DFT results

1. KNaO [Cmmm]: MACE-MPA-0 (machine-learned potential) ΔH<sub>mix</sub> relative to K<sub>2</sub>O (P42/mnm) and Na<sub>2</sub>O (P42/mnm) 14.57 meV/atom